## Sr2La2NaLiS2Se4 in Amm2
MS0 results
remark: doubtful: it includes the strain energy of another functional's geometry
energy of mixing from SrLaNaSSe2 and SrLaLiSSe2 in the Cmcm structure: 1.119 meV/atom